Computed values

formula	symmetry	system	method	remark	result
α-Al2O3	R-3c	Ge on Al's site next to La on Al's site, in its lowest form at each charge	DD-r²SCAN	not checked against measurements	lowest principal value of the elastic dipole (positive if it expands the crystal) (charge -1, Fermi level at the valence band top) 23.9 eV; middle principal value of the elastic dipole (positive if it expands the crystal) (charge -1, Fermi level at the valence band top) 61.0 eV; highest principal value of the elastic dipole (positive if it expands the crystal) (charge -1, Fermi level at the valence band top) 66.4 eV
wurtzite beryllia	-	vacancy-vacancy pair ($\mathrm{V_{Be}}$–$\mathrm{V_{Be}}$), energetically preferred configuration in each charge state	HSEsol	the spin is unsure; not checked against measurements	lowest principal value of the elastic dipole (positive if it expands the crystal) (charge -1, Fermi level at the valence band top) 1.4 eV; middle principal value of the elastic dipole (positive if it expands the crystal) (charge -1, Fermi level at the valence band top) 8.7 eV; highest principal value of the elastic dipole (positive if it expands the crystal) (charge -1, Fermi level at the valence band top) 9.6 eV
monoclinic hafnia	-	Nb at the Hf position, energetically preferred configuration in each charge state	r2SCAN	the supercell may bias an open shell's anisotropy; not checked against measurements	lowest principal value of the elastic dipole (positive if it expands the crystal) (charge -1, Fermi level at the valence band top) -0.1 eV; middle principal value of the elastic dipole (positive if it expands the crystal) (charge -1, Fermi level at the valence band top) 1.4 eV; highest principal value of the elastic dipole (positive if it expands the crystal) (charge -1, Fermi level at the valence band top) 6.5 eV
sphalerite zinc telluride	-	vacancy-H pair ($\mathrm{V_{Zn}}$–$\mathrm{H_{i}}$), energetically preferred configuration in each charge state	HSE06	not checked against measurements	lowest principal value of the elastic dipole (positive if it expands the crystal) (charge 0) -4.1 eV; middle principal value of the elastic dipole (positive if it expands the crystal) (charge 0) -0.4 eV; highest principal value of the elastic dipole (positive if it expands the crystal) (charge 0) 0.2 eV
diamond cubic Si	Fd-3m	B on Si's site next to S on Si's site, in its lowest form at each charge	DD-r²SCAN	-	lowest principal value of the elastic dipole (positive if it expands the crystal) (charge 0) -12.2 eV; middle principal value of the elastic dipole (positive if it expands the crystal) (charge 0) -12.2 eV; highest principal value of the elastic dipole (positive if it expands the crystal) (charge 0) 1.6 eV
monoclinic zirconium dioxide	-	Y-vacancy pair ($\mathrm{Y_{Zr}}$–$\mathrm{V_{O}}$), energetically preferred configuration in each charge state	HSE06	the supercell may bias an open shell's anisotropy; not checked against measurements	lowest principal value of the elastic dipole (positive if it expands the crystal) (charge 0) 3.4 eV; middle principal value of the elastic dipole (positive if it expands the crystal) (charge 0) 4.0 eV; highest principal value of the elastic dipole (positive if it expands the crystal) (charge 0) 7.6 eV
wurtzite AlN	P63mc	Ti on Al's site next to Zr on Al's site, in its lowest form at each charge	HSE06	the spin is unsure; not checked against measurements	lowest principal value of the elastic dipole (positive if it expands the crystal) (charge -1, Fermi level at the valence band top) 1.7 eV; middle principal value of the elastic dipole (positive if it expands the crystal) (charge -1, Fermi level at the valence band top) 27.4 eV; highest principal value of the elastic dipole (positive if it expands the crystal) (charge -1, Fermi level at the valence band top) 29.7 eV
wurtzite GaN	P63mc	Ca on Ga's site next to Cd on Ga's site, in its lowest form at each charge	r2SCAN	not checked against measurements	lowest principal value of the elastic dipole (positive if it expands the crystal) (charge -1, Fermi level at the valence band top) 20.3 eV; middle principal value of the elastic dipole (positive if it expands the crystal) (charge -1, Fermi level at the valence band top) 24.9 eV; highest principal value of the elastic dipole (positive if it expands the crystal) (charge -1, Fermi level at the valence band top) 25.1 eV
4H-silicon carbide	-	Al-vacancy pair ($\mathrm{Al_{Si}}$–$\mathrm{V_{C}}$), energetically preferred configuration in each charge state	r2SCAN	not checked against measurements	lowest principal value of the elastic dipole (positive if it expands the crystal) (charge +1, Fermi level at the valence band top) -1.0 eV; middle principal value of the elastic dipole (positive if it expands the crystal) (charge +1, Fermi level at the valence band top) 5.2 eV; highest principal value of the elastic dipole (positive if it expands the crystal) (charge +1, Fermi level at the valence band top) 5.2 eV
HfZrO$_{4}$ (HZO)	Pc	Sc-Y pair ($\mathrm{Sc_{Hf}}$–$\mathrm{Y_{Zr}}$), alloy with ordered site occupancies, energetically preferred defect structure taken separately for each charge	DD-r²SCAN	the pair may not be bound; not checked against measurements	lowest principal value of the elastic dipole (positive if it expands the crystal) (charge -2, Fermi level at the valence band top) 5.7 eV; middle principal value of the elastic dipole (positive if it expands the crystal) (charge -2, Fermi level at the valence band top) 12.9 eV; highest principal value of the elastic dipole (positive if it expands the crystal) (charge -2, Fermi level at the valence band top) 16.4 eV
Si$_{2}$N$_{2}$O (disilicon dinitride oxide)	Cmc2$_{1}$	Co interstitial, in the lowest-energy configuration along its migration path	r2SCAN	a rival form or path lies close; the supercell may bias an open shell's anisotropy; not checked against measurements	lowest principal value of the elastic dipole (positive if it expands the crystal) (charge +1, Fermi level at the valence band top) -7.4 eV; middle principal value of the elastic dipole (positive if it expands the crystal) (charge +1, Fermi level at the valence band top) -6.3 eV; highest principal value of the elastic dipole (positive if it expands the crystal) (charge +1, Fermi level at the valence band top) -3.6 eV
BN	F-43m	C on B's site next to Si on B's site, in its lowest form at each charge	HSE06	not checked against measurements	lowest principal value of the elastic dipole (positive if it expands the crystal) (charge 0) 7.4 eV; middle principal value of the elastic dipole (positive if it expands the crystal) (charge 0) 16.3 eV; highest principal value of the elastic dipole (positive if it expands the crystal) (charge 0) 37.3 eV
rutile germania	-	Ga-Ga pair ($\mathrm{Ga_{Ge}}$–$\mathrm{Ga_{Ge}}$), energetically preferred configuration in each charge state	HSEsol	the pair may not be bound; not checked against measurements	lowest principal value of the elastic dipole (positive if it expands the crystal) (charge -2, Fermi level at the valence band top) 10.5 eV; middle principal value of the elastic dipole (positive if it expands the crystal) (charge -2, Fermi level at the valence band top) 11.1 eV; highest principal value of the elastic dipole (positive if it expands the crystal) (charge -2, Fermi level at the valence band top) 12.9 eV